DFT results

zinc-blende gallium arsenide, substitutional O impurity at the As site next to interstitial H, charge +1, spin 1/2, about Cs symmetry, nucleus: Ga with 1 H at 2.26 Å and 3 As at 2.43 to 2.45 Å, with the most spin | r2SCAN on HSE06 geometries (remark: this charge is never the stable one) | spin density integrated over the atom's Voronoi cell 0.290 electrons
diamond cubic silicon (Fd$\bar{3}$m), substitutional Au impurity next to interstitial vanadium, charge 0, spin 1, about C3v symmetry, nucleus: Si with 4 Si at 2.35 to 2.36 Å, 8.22 Å from the atom with the most spin, mean of 3 alike | HSE | spin density integrated over the atom's Voronoi cell -0.019 electrons | spin-up minus spin-down s occupation in the atom's PAW sphere -0.002 electrons | p-projected spin magnetization within the atom's PAW sphere -0.008 electrons
2H-aluminum nitride, substitutional Mg impurity at the Al site next to a N vacancy defect, charge -1, spin 1/2, about Cs symmetry, nucleus: Al with 4 N at 1.88 to 1.89 Å, 3.04 Å from the atom with the most spin | r2SCAN on HSE06 geometries | spin density integrated over the atom's Voronoi cell 0.009 electrons
cubic carbon (Fd$\bar{3}$m), Mg–vacancy pair, charge +1, spin 3/2, about C2h symmetry, nucleus: C with 4 C at 1.53 to 1.55 Å, 2.4 Å from the atom with the most spin, mean of 2 alike | r2SCAN on HSE06 geometries (remark: a state with opposed spins is lower; the ground state is unsure) | spin density integrated over the atom's Voronoi cell 0.036 electrons
monoclinic hafnium oxide (P2$_1$/c), substitutional N impurity at the O site next to a substitutional Ti impurity at the Hf site, charge 0, spin 1/2, on the O site with 3 Hf at a mean 2.08 Å, about C1 symmetry, nucleus: Ti with 6 O at 1.87 to 2.29 Å and 1 N at 1.95 Å, part of the defect, 1.95 Å from the atom with the most spin | HSE (remark: this charge is never the stable one) | spin density integrated over the atom's Voronoi cell -0.027 electrons | spin-up minus spin-down s occupation in the atom's PAW sphere -0.002 electrons | p-projected spin magnetization within the atom's PAW sphere -0.002 electrons | atomic d spin population ρ$_d$ (PAW sphere) -0.030 electrons
4H-silicon carbide, substitutional vanadium impurity at the Si site next to interstitial F, 4H polytype, charge +1, spin 1/2, on the quasi-cubic site of Si, about C1 symmetry, nucleus: Si with 4 C at 1.87 to 1.89 Å, 3.22 Å from the atom with the most spin | DD-PBE0 on HSE06 geometries | spin density integrated over the atom's Voronoi cell 0.002 electrons
HZO (Pc), substitutional Ta impurity at the Hf site next to interstitial H, polar orthorhombic phase, Hf and Zr in alternate (001) planes, charge +1, spin 1/2, about C1 symmetry, nucleus: Ta with 7 O at 2.01 to 2.31 Å, part of the defect and with the most spin | PBEsol on HSE06 geometries (remark: this charge is never the stable one) | spin density integrated over the atom's Voronoi cell 0.540 electrons
diamond-cubic Ge (Fd-3m), C on Ge's site next to a vacancy of Ge, at the measured lattice, charge -3, spin 1/2, about Cs symmetry, nucleus: Ge with 4 Ge at 2.45 to 2.49 Å, 3.54 Å from the atom with the most spin, mean of 2 alike | r2SCAN on HSE06 geometries | spin density integrated over the atom's Voronoi cell 0.042 electrons
α-alumina, substitutional Hg impurity at the Al site, charge +2, spin 1/2, about C1 symmetry, nucleus: Hg with 6 O at 2.00 to 2.18 Å, part of the defect, 2.18 Å from the atom with the most spin | r2SCAN on HSE06 geometries | spin density integrated over the atom's Voronoi cell 0.179 electrons
hexagonal lanthanum oxide (P$\bar{3}$m1), substitutional Cu impurity at the La site, charge +2, spin 1, about C1 symmetry, nucleus: La with 7 O at 2.33 to 2.77 Å, 2.75 Å from the atom with the most spin | DD-PBE0 on HSE06 geometries (remark: a lower, rearranged state exists) | spin density integrated over the atom's Voronoi cell -0.010 electrons
tetragonal strontium titanate (I4/mcm), substitutional vanadium impurity at the Ti site, charge 0, spin 1/2, about C1 symmetry, nucleus: V with 6 O at 1.75 to 2.02 Å, part of the defect and with the most spin | PBEsol on HSE06 geometries (remark: some of the distortion may be the host's own) | spin density integrated over the atom's Voronoi cell 0.728 electrons
beta-gallium oxide, substitutional Si impurity at the Ga site next to a substitutional Ti impurity at the Ga site, charge +1, spin 1/2, on the Ga site with 4 O at a mean 1.84 Å and the Ga site with 6 O at a mean 2.00 Å, about Cs symmetry, nucleus: Si with 4 O at 1.64 to 1.65 Å, part of the defect, 3.31 Å from the atom with the most spin | DD-PBE0 on HSE06 geometries | spin density integrated over the atom's Voronoi cell 0.000 electrons
HfSiO4 (I41/amd), Ti on Hf's site next to a vacancy of O, charge -2, spin 1, about Cs symmetry, nucleus: Ti with 6 O at 2.21 to 2.55 Å, part of the defect and with the most spin | r2SCAN on HSE06 geometries | spin density integrated over the atom's Voronoi cell 1.590 electrons
cubic gallium phosphide, substitutional Si impurity at the Ga site next to a substitutional Si impurity at the Ga site, charge +1, spin 1/2, about C2v symmetry, nucleus: Ga with 4 P at 2.36 to 2.37 Å, 6.69 Å from the atom with the most spin, mean of 2 alike | r2SCAN on HSE06 geometries | spin density integrated over the atom's Voronoi cell 0.001 electrons
m-zirconia, substitutional Al impurity at the Zr site next to a substitutional Cl impurity at the O site, charge -1, spin 1/2, on the O site with 3 Zr at a mean 2.09 Å, about C1 symmetry, nucleus: Zr with 6 O at 2.11 to 2.29 Å and 1 Cl at 2.52 Å, with the most spin | r2SCAN on HSE06 geometries | spin density integrated over the atom's Voronoi cell 0.317 electrons
cubic yttrium oxide, substitutional Co impurity at the Y site, charge -2, spin 1, on the Y site with 6 O at a mean 2.28 Å, about C1 symmetry, nucleus: Y with 6 O at 2.21 to 2.36 Å, 3.26 Å from the atom with the most spin | PBEsol on HSE06 geometries | spin density integrated over the atom's Voronoi cell -0.024 electrons
beta-Si3N4 (P63/m), Hg on Si's site, charge +1, spin 3/2, about C1 symmetry, nucleus: Hg with 4 N at 2.04 to 2.15 Å, part of the defect, 2.13 Å from the atom with the most spin | PBEsol on HSE06 geometries (remark: the ground state is unsure) | spin density integrated over the atom's Voronoi cell 0.184 electrons